Calculations on trigonal ILaNiO6 (P312, No. 149) with mBEEF yield a heat of formation of -1.77 eV atom⁻¹.
With DFT-PBEsol, we obtain for Cr2Cu3Ge (P63/mmc) (remark: not the ground state) a heat of formation of 0.26 eV atom⁻¹.